Simulation summary

According to DFT (PBEsol), GaAlNAs in Pm, monoclinic has a N(E) within ~0.4 eV of E$_{F}$ of 0.123 states/eV per atom and a relative energy taking the Cm atomic ordering with 67% unlike-species pairs as zero of -28.26 meV atom⁻¹.